DFT results

[LDA] tetragonal Ca2K2AsP [P4mm] (remark: doubtful: it includes the strain energy of another functional's geometry): formation energy referenced to the P4/nmm phases of KCaAs and KCaP = 1.297 meV per atom